Simulation summary

- YBi2NiO6 (R3): r2SCAN+U (remark: without LO-TO splitting) highest zone-center phonon frequency 562 cm-1
- AgCuPdF$_6$ (P4$_2$nm): r2SCAN (remark: without LO-TO splitting) highest zone-center phonon frequency 438 cm-1
- Rh$_2$(SO$_4$)$_3$ (rhodium(III) sulfate) (R-3): r2SCAN (remark: without LO-TO splitting) highest zone-center phonon frequency 1206 cm-1
- CsAg$_4$Cl$_7$ (Immm): r2SCAN+rVV10 (remark: without LO-TO splitting) highest zone-center phonon frequency 293 cm-1
- D019 Co$_3$Pt: r2SCAN (remark: without LO-TO splitting) highest zone-center phonon frequency 264 cm-1
- TiNbO$_4$ (P2$_1$/c): r2SCAN+U (remark: has imaginary modes; without LO-TO splitting) highest zone-center phonon frequency 819 cm-1
- Ti$_4$P$_3$ (I-43d): r2SCAN (remark: without LO-TO splitting) highest zone-center phonon frequency 403 cm-1
- Ba$_4$AgAuO$_6$ (Cmcm): r2SCAN (remark: without LO-TO splitting) highest zone-center phonon frequency 584 cm-1
- AsO$_2$ (arsenic dioxide) (Pnma): r2SCAN+rVV10 (remark: without LO-TO splitting) highest zone-center phonon frequency 959 cm-1
- Na$_2$Fe(SO$_4$)F$_3$ (P2$_1$/m): r2SCAN+U (remark: without LO-TO splitting) highest zone-center phonon frequency 1225 cm-1
- BaMnBiF (P4/nmm): r2SCAN+rVV10 (remark: without LO-TO splitting) highest zone-center phonon frequency 238 cm-1
- Zn3BeTe4 (P-43m): r2SCAN+rVV10 (remark: without LO-TO splitting) highest zone-center phonon frequency 419 cm-1
- K3Ni2F7 (I4/mmm): r2SCAN+U (remark: without LO-TO splitting) highest zone-center phonon frequency 459 cm-1
- Sr$_2$Cu$_2$ZnO$_2$Se$_2$ (I4/mmm): r2SCAN (remark: without LO-TO splitting) highest zone-center phonon frequency 502 cm-1
- ZnRh2Te4 (Fd-3m): r2SCAN+rVV10 (remark: without LO-TO splitting) highest zone-center phonon frequency 232 cm-1
- InPO$_4$ (indium phosphate) (Pnma): r2SCAN (remark: without LO-TO splitting) highest zone-center phonon frequency 1152 cm-1